Computed values

When TiZrN2 (P-6m2) is calculated with optB88-vdW (remark: doubtful: it includes the strain energy of another functional's geometry), the formation energy is -1.82 eV/atom. We ran LDA (VWN) on a sheet of CoBr2 and found that its largest spin moment on one atom is 2.406 μB.